compound & symmetry & system & theory & remark & result \\
\hline
LaRuIn$_4$ & Pmma & (001) surface, slab thickness = 7.4 Å & r²SCAN & - & mean NN distance 2.856 Å; geometric slab thickness excluding atomic radii 5.242 Å; separation of the closest pair of atoms 2.625 Å \\
TiNbSi & P$\bar{6}$2m & (10$\bar{1}$0) surface, slab thickness = 5.9 Å & r²SCAN & - & mean NN distance 2.562 Å; geometric slab thickness excluding atomic radii 4.342 Å; separation of the closest pair of atoms 2.482 Å \\
Cr$_2$Rh$_5$ & C2/c & (001) surface, slab thickness = 6.7 Å & r²SCAN & doubtful & mean NN distance 2.545 Å; geometric slab thickness excluding atomic radii 6.133 Å; separation of the closest pair of atoms 2.503 Å \\
PtSbAs & P2$_1$/c & (001) surface, slab thickness = 12.5 Å & r²SCAN & - & mean NN distance 2.509 Å; geometric slab thickness excluding atomic radii 10.64 Å; separation of the closest pair of atoms 2.414 Å \\
ScZrN$_2$ & P4/mmm & (110) surface, slab thickness = 11.3 Å & r²SCAN & - & mean NN distance 2.211 Å; geometric slab thickness excluding atomic radii 9.103 Å; separation of the closest pair of atoms 2.125 Å \\
Y$_5$NiSe$_4$ & I4/m & (001) surface, slab thickness = 11.4 Å & r²SCAN & - & mean NN distance 2.738 Å; geometric slab thickness excluding atomic radii 8.968 Å; separation of the closest pair of atoms 2.586 Å \\
InAl$_2$AsSb$_2$ & Imm2 & (010) surface, slab thickness = 6.5 Å & HSE06 & - & mean NN distance 2.565 Å; geometric slab thickness excluding atomic radii 4.989 Å; separation of the closest pair of atoms 2.460 Å \\
RuIr$_4$ & R$\bar{3}$m & (10$\bar{1}$1) surface, slab thickness = 7.0 Å & r²SCAN & - & mean NN distance 2.605 Å; geometric slab thickness excluding atomic radii 6.187 Å; separation of the closest pair of atoms 2.582 Å \\
Ga$_5$P$_2$As$_2$Sb & C2 & (100) surface, slab thickness = 17.9 Å & PBEsol & - & mean NN distance 2.413 Å; geometric slab thickness excluding atomic radii 16.67 Å; separation of the closest pair of atoms 2.326 Å \\
In$_4$P$_2$AsSb & P3m1 & (11$\bar{2}$0) surface, slab thickness = 6.4 Å & r²SCAN & - & mean NN distance 2.593 Å; geometric slab thickness excluding atomic radii 5.234 Å; separation of the closest pair of atoms 2.499 Å \\
IrPtGe$_2$ & P2$_1$/m & (001) surface, slab thickness = 6.2 Å & r²SCAN & - & mean NN distance 2.437 Å; geometric slab thickness excluding atomic radii 5.029 Å; separation of the closest pair of atoms 2.422 Å \\
palladium & R$\bar{3}$m & (0001) surface, slab thickness = 6.8 Å & r²SCAN & - & mean NN distance 2.749 Å; geometric slab thickness excluding atomic radii 4.545 Å; separation of the closest pair of atoms 2.749 Å \\
CoAg$_3$Cu$_2$ & P3m1 & (11$\bar{2}$0) surface, slab thickness = 6.8 Å & r²SCAN & - & mean NN distance 2.534 Å; geometric slab thickness excluding atomic radii 5.783 Å; separation of the closest pair of atoms 2.256 Å \\
RbCuO2 & C2/c & (100) surface, 12.7 Å film & r²SCAN & - & mean NN distance 2.053 Å; geometric slab thickness excluding atomic radii 11.18 Å; separation of the closest pair of atoms 1.813 Å \\
chromia & - & film, in (010) orientation,, approximately 8 Å thick, with V on the outermost Cr sites & PBEsol & - & mean NN distance 1.935 Å; thickness d from the bottommost to the topmost atom 6.598 Å; separation between a replacement atom and the closest atom in the rest of the thin film 1.890 Å \\
B2 BeCu & - & (110) surface, slab thickness = 9.4 Å & r²SCAN & - & mean NN distance 2.292 Å; geometric slab thickness excluding atomic radii 7.517 Å; separation of the closest pair of atoms 2.279 Å \\